DFT results

Y4GaS3 in I4/mmm; r2SCAN meta-GGA; band centre from the Fermi level (filled shells, S 3p): -5.02 eV
tetragonal LaPdGeP in P4/nmm; r2SCAN meta-GGA; band centre from the Fermi level (filled shells, Ge 4s): -9.13 eV; electrons per atom (filled shells, Ge 4p): 2.7; band centre from the Fermi level (filled shells, Ge 4p): -3.60 eV; electrons per atom (filled shells, P 3p): 3.7; band centre from the Fermi level (filled shells, P 3p): -2.62 eV
monoclinic La₆Sb₂AsSe₃ in C2/m; r2SCAN+rVV10; band centre from the Fermi level (filled shells, Sb 5p): -2.36 eV; electrons per atom (filled shells, As 4s): 1.5; band centre from the Fermi level (filled shells, As 4s): -10.58 eV; electrons per atom (filled shells, As 4p): 3.8; band centre from the Fermi level (filled shells, As 4p): -2.61 eV; electrons per atom (filled shells, Se 4p): 4.5
Tl2Mn2TiTe6 in C2/m; r2SCAN+rVV10; band centre from the Fermi level (filled shells, Ti 3d): -2.22 eV; electrons per atom (filled shells, Te 5s): 1.8; band centre from the Fermi level (filled shells, Te 5s): -11.17 eV; electrons per atom (filled shells, Te 5p): 4.5; band centre from the Fermi level (filled shells, Te 5p): -2.67 eV